Calculated properties

crystal & symmetry & case & method & result \\
\hline
TaNb2W2Ti & Cmmm & - & DFT (PBEsol) & DOS near EF (about ±0.2 eV) 1.124 states/eV per atom; Voigt–Reuss–Hill shear modulus 56.31 GPa; Hill-averaged Young's modulus 154.8 GPa; orientationally averaged unscreened plasma frequency 6.127 eV; ⟨ρλ⟩ (orientational average) 6.711 10⁻¹⁶ Ω m²; νH 0.374 \\
Al4Co & I4/mmm & - & optB88-vdW & DOS near EF (about ±0.2 eV) 0.422 states/eV per atom \\
Y2Cu2GeSn & P-6m2 & lattice fixed to that of La2Cu2GeSn & DFT (PBEsol) & DOS near EF (about ±0.2 eV) 0.479 states/eV per atom \\
In4N3Sb & Pm & - & GAM & DOS near EF (about ±0.2 eV) 0.160 states/eV per atom \\
VRh & Cmmm & +1.5% biaxial strain in the (100) plane & DFT (PBEsol) & DOS near EF (about ±0.2 eV) 0.792 states/eV per atom; average Fermi velocity 2.569 10⁵ m/s; E_strain 5.969 meV per atom; ⟨σ∥⟩ (tension positive) 4.861 GPa \\
InSc4N2S & P-6m2 & lattice fixed to that of Sc4InC2S & r2SCAN meta-GGA & DOS near EF (about ±0.2 eV) 0.470 states/eV per atom \\
AuCoBa2N & P4/mmm & - & DFT-LDA & DOS near EF (about ±0.2 eV) 0.434 states/eV per atom \\
SnTe2 & P-3m1 & - & rVV10+SOC & DOS near EF (about ±0.2 eV) 0.620 states/eV per atom \\
Al3AuNi4 & P4/mmm & - & r2SCAN meta-GGA & DOS near EF (about ±0.2 eV) 0.450 states/eV per atom \\
PdSr3Ba2 & Immm & (001) biaxial strain, ε = -0.8% & DFT (PBEsol) & DOS near EF (about ±0.2 eV) 0.970 states/eV per atom; E_strain 0.604 meV per atom; ⟨σ∥⟩ (tension positive) -0.272 GPa \\
NiNbGe & P4/nmm & - & rSCAN & DOS near EF (about ±0.2 eV) 0.812 states/eV per atom \\
Ni2C & I4/mcm & at p = 8 GPa & HSE06 hybrid DFT & DOS near EF (about ±0.2 eV) 0.111 states/eV per atom \\